Simulation summary

When AgAuZn₂ (Fm3̄m) is calculated with r2SCAN, the SC gap is 0.049 meV, the London penetration length is 26 nm, the ξ is 4400 nm, the phonon-enhanced Sommerfeld coefficient is 3.2 mJ/(K² mol of formula units), the D(EF) including both spins is 0.23 per eV per atom and the free-carrier plasma frequency is 9.3 eV.

When Sr₃Mg₂Cu₂P₄ (P3̄m1) is calculated with r2SCAN, the root-mean-square displacement of Sr along one axis at 0 K is 0.042 Å, the root-mean-square displacement of Mg along one axis at 0 K is 0.055 Å, the root-mean-square displacement of Cu along one axis at 0 K is 0.047 Å and the root-mean-square displacement of P along one axis at 0 K is 0.051 Å.

We ran r²SCAN and r²SCAN+rVV10 on Sr₂SnSe₃ (C2/c) and found that its highest polar longitudinal optical phonon frequency is 198 cm⁻¹.

We ran r²SCAN+rVV10 on InAlSeS2 (Cmc21) (at 300 K) and found that its upper cut-off frequency enclosing 50% of the integrated spectral thermal conductivity κ(ω) is 38 cm⁻¹ and its upper cut-off frequency enclosing 90% of the integrated spectral thermal conductivity κ(ω) is 114 cm⁻¹.

We ran HSE06 + spin-orbit coupling on conduction electrons in cryolite-type Na₃GaF₆ and found that its Seebeck coefficient (1e+18 cm⁻³ doping, 600 K) is -510 uV/K, its Seebeck coefficient (1e+19 cm⁻³ doping, 600 K) is -313 uV/K and its Seebeck coefficient (1e+20 cm⁻³ doping, 600 K) is -135 uV/K.

When EuAg₂Si₂ (I4/mmm) is calculated with PBEsol, the current-weighted electron mean free path at 300 K is 16 nm and the current spin polarisation magnitude abs(P) is 0.0 %.

When ZrNF (P2₁/c) (T/K = 300) is calculated with r2SCAN, the lattice contribution to the thermal conductivity parallel to a is 4.6 W/(m K), the κL along b is 7.5 W/(m K) and the lattice thermal conductivity along the c axis is 9.1 W/(m K).

When Ba₂InAlSe₅ (Cmc2₁) (T/K = 300) is calculated with r²SCAN+rVV10, the median speed of heat-carrying phonons along the highest-κ direction is 1.3 km/s and the median lifetime of the phonons responsible for heat conduction along the easiest heat-flow direction is 2.9 ps.

We ran r²SCAN+rVV10 on CsSr₂Cl₅ (Immm) and found that its average self-force constant of Cs is 21 N/m, its average self-force constant of Sr is 90 N/m and its average self-force constant of Cl is 50 N/m.

When RbNdW₂O₈ (C2/c) is calculated with r2SCAN, the root-mean-square displacement of Rb along one axis at 298 K is 0.111 Å, the root-mean-square displacement of Nd along one axis at 298 K is 0.068 Å, the root-mean-square displacement of W along one axis at 298 K is 0.065 Å and the root-mean-square displacement of O along one axis at 298 K is 0.090 Å.

We ran r2SCAN on Cu2ZnSnSe3S (P1) (remark: without LO-TO splitting) and found that its ω_max(Γ) is 308 cm⁻¹.

When Ca₃Sn₂O₇ (Cmc2₁) is calculated with r2SCAN (remark: signs depend on the cell's orientation), the Pockels tensor component r33 is -0.93 pm/V, the Pockels tensor component r42 is 0.30 pm/V, the Pockels tensor component r13 is 0.21 pm/V, the Pockels tensor component r23 is -0.21 pm/V and the Pockels tensor component r51 is 0.17 pm/V.

We ran r²SCAN + spin-orbit coupling on holes in CdAl4As4S (R3m) and found that its Seebeck coefficient (1e+18 cm⁻³ doping, 300 K) is 424 uV/K, its Seebeck coefficient (1e+19 cm⁻³ doping, 300 K) is 232 uV/K, its Seebeck coefficient (1e+20 cm⁻³ doping, 300 K) is 92 uV/K and its Seebeck coefficient (1e+21 cm⁻³ doping, 300 K) is 40 uV/K.

We ran HSE06 + spin-orbit coupling on p-type carriers in Ba(C₂H₂O₄)(C₂O₄)·2H₂O (C2/c) (remark: The holes are so heavy that they may hop rather than move in bands, which the calculation assumes) and found that its Seebeck coefficient (1e+18 cm⁻³ doping, 900 K) is 799 uV/K, its Seebeck coefficient (1e+19 cm⁻³ doping, 900 K) is 601 uV/K, its Seebeck coefficient (1e+20 cm⁻³ doping, 900 K) is 402 uV/K and its Seebeck coefficient (1e+21 cm⁻³ doping, 900 K) is 197 uV/K.

When BaPd₂In₃ (Cmcm) is calculated with r2SCAN, the rms electron speed at EF is 0.47 ×10⁶ m/s, the ħω_ln is 8.7 meV, the λ-weighted rms phonon frequency √⟨ω²⟩ is 11 meV, the λ⟨ω²⟩ is 59 meV², the median phonon energy weighted by α²F(ω)/ω is 9.1 meV and the maximum phonon energy is 26 meV.

When Y2AgZnAs2O2 (P-4m2) (at 300 K) is calculated with r2SCAN, the median speed of heat-carrying phonons along the lowest-κ direction is 1.9 km/s and the median relaxation time τ of the heat carriers in the most thermally resistive direction is 30 ps.